Computed values

tetragonal CuNi4Al5 in P4/mmm, #123 / DFT-PBEsol / atomic volume: 11.9 Å³/atom